Computed values

formula; symmetry; system; theory; surface energy [J/m²]
Zr4CoAg; #123; (1 1 0) facet, t_film = 4.5 Å; PET-OMat-S (machine-learned potential); 1.36